With r²SCAN+rVV10, we obtain for rhombohedral Br2CY2 (R-3m) (sheared by +3.6% between the [11-20] and [0001] axes) an E_strain of 0.963 meV/atom and a stress in shear of 0.356 GPa.
With MACE-MPA-0 (machine-learned potential), we obtain for trigonal LaNi2ScSn2 (P-3m1) (sheared by +2.25% between the [11-20] and [0001] axes) an E_strain of 1.320 meV/atom and a stress in shear of 0.886 GPa.
With DFT-LDA, we obtain for AuCuF6 (R-3) (+4.5% shear strain between [0001] and [11-20]) (remark: doubtful: it relaxed to a cell whose proportions differ from the given one's by over 8%) an E_strain of 2.575 meV/atom and a stress in shear of 1.535 GPa.
Calculations on monoclinic Se2Te (C2) (+1.6% uniaxial deformation along [010], cell otherwise fixed) with optPBE-vdW (remark: doubtful: it relaxed to a cell whose proportions differ from the given one's by over 8%) yield an E_strain of 0.465 meV/atom and a tension-positive uniaxial stress of 0.365 GPa.